DFT results

1. polar orthorhombic (Pca21) ZrO2 with Ga on 6.25% of the cation sites and compensating vacancies on 1.56% of the O sites, (001) film at -2% biaxial strain, one quasi-random Zr30Ga2O63 cell, lowest unconstrained path found for polarization reversal in 32 formula units: LDA (remark: not checked against measurements; its saddle is one of uniform reversal) energy barrier to polarisation reversal, ΔEb 32.6 meV per formula unit
2. the reaction SiH3CH3* → CH3* + SiH3* on Si-terminated C54-TiSi2(111) precovered with 1.7 C6H6 per nm², 1.82 nm² cell: optB88-vdW//rev-vdW-DF2 (remark: not checked against measurements; an adsorbed state may be short-lived) energy of reaction with all species adsorbed separately 0.08 eV
3. gallium mononitride, S_N–B_Ga complex, most stable geometry for each charge state: HSE06 (remark: not checked against measurements) relaxation volume at charge +1, Fermi level at the top of the valence band -0.1 Å^3, relaxation volume of the defect with charge +1, electron chemical potential at the CBM 6.0 Å^3, sensitivity of the defect formation energy to biaxial tensile strain in the (001) plane, charge state +1, electron chemical potential at the VBM -38 meV/%, strain derivative of the defect formation energy for uniaxial stress along [100] (tensile strain positive), charge state +1, EF at the VBM, minimum over defect orientations -34 meV/%, max. dE_f/dε over orientations (uniaxial stress ∥ [100], tensile ε > 0, q = +1, EF = E_VBM) 31 meV/%
4. clean Pt(111), surface Pt atom (bonded to 9 Pt, and to Cl of the adsorbate; level with the adsorbate-free surface's top heavy atom; one of 4 alike) beside the adsorbed product of the step TaCl5 → TaCl4* + Cl*, adsorbed at a surface density of 0.94 × 10¹⁴ per cm²: r2SCAN ΔSCF on r2SCAN+rVV10 geometries (remark: its lab check passed, but had no case like this; the program warned about the relaxation's electronic state; the product may have lower forms) Pt 4f7/2 core-level binding energy (CLBE, Fermi-level reference, aligned to one measured peak) 71.00 eV, XPS chemical shift of Pt 4f7/2 from the substrate component -0.06 eV, initial-state component of the Pt 4f7/2 binding energy shift with respect to the substrate line -0.19 eV, relaxation contribution to the Pt 4f7/2 chemical shift with respect to the substrate peak 0.13 eV